First-principles data

vdW-DF-cx run on LiLa4CuO8 (space group Cmmm) finished: harmonic mean of the directional hole effective masses = 1.803 m0
r²SCAN run on Sc5GaN6 (space group P-3m1) finished: compression modulus = 216 GPa
GGA-PBEsol run on InAlCdO4 (space group R3m), on the lattice of InAlZnO4 (remark: without LO-TO splitting) finished: maximum zone-center phonon frequency (no LO-TO splitting) = 812 cm⁻¹
GGA-PBEsol run on rhombohedral ordered Ti₀.₈Zr₀.₂N (space group R-3m, no. 166), external pressure of 6 GPa finished: a = 3.005 angstrom, lattice constant c = 36.86 angstrom, crystal density = 6.095 g/cm^3, average nearest-neighbor distance = 2.111 angstrom, average of the 6 shortest interatomic distances from the Ti site = 2.102 angstrom